[DFT-r2SCAN] Zr₂Rh₅Sb [Pbam], 121Sb Mössbauer parameters: antimony isomer shift referenced to InSb = 3.19 mm/s, eQV_zz(Sb) = -4.27 mm/s, principal component of the electric field gradient at the antimony site = 9.75 ×10²¹ V/m², electric field gradient asymmetry η at the antimony nucleus = 0.69
[r2SCAN+rVV10] BaAu₂SnSb [I-4m2], 121Sb Mössbauer parameters: antimony isomer shift referenced to InSb = -1.31 mm/s, eQV_zz(Sb) = 6.61 mm/s, principal component of the electric field gradient at the antimony site = -15.1 ×10²¹ V/m², electric field gradient asymmetry η at the antimony nucleus = 0.00
[r2SCAN+rVV10] CePtSb [F-43m], 121Sb Mössbauer parameters: antimony isomer shift referenced to InSb = 0.84 mm/s, eQV_zz(Sb) = 0.00 mm/s
[DFT-r2SCAN] RbSb(SO₄)₂ [R32], 121Sb Mössbauer parameters: antimony isomer shift referenced to InSb = -12.84 mm/s, eQV_zz(Sb) = 1.58 mm/s, principal component of the electric field gradient at the antimony site = -3.61 ×10²¹ V/m², electric field gradient asymmetry η at the antimony nucleus = 0.00
[DFT-r2SCAN] Hf₄BiSbP₂ [P-6m2], 121Sb Mössbauer parameters: antimony isomer shift referenced to InSb = 1.61 mm/s, eQV_zz(Sb) = 1.51 mm/s, principal component of the electric field gradient at the antimony site = -3.43 ×10²¹ V/m², electric field gradient asymmetry η at the antimony nucleus = 0.00
[DFT-r2SCAN] half-Heusler MgPdSb, 121Sb Mössbauer parameters: antimony isomer shift referenced to InSb = 1.10 mm/s, eQV_zz(Sb) = 0.00 mm/s
[DFT-r2SCAN] lead metaantimonate (PbSb₂O₆) [P-31m], 121Sb Mössbauer parameters: antimony isomer shift referenced to InSb = 7.80 mm/s, eQV_zz(Sb) = -1.94 mm/s, principal component of the electric field gradient at the antimony site = 4.41 ×10²¹ V/m², electric field gradient asymmetry η at the antimony nucleus = 0.00
[DFT-r2SCAN] KSbIF₃ [P-1], 121Sb Mössbauer parameters: antimony isomer shift referenced to InSb = -5.84 mm/s, eQV_zz(Sb) = 12.50 mm/s, principal component of the electric field gradient at the antimony site = -28.5 ×10²¹ V/m², electric field gradient asymmetry η at the antimony nucleus = 0.35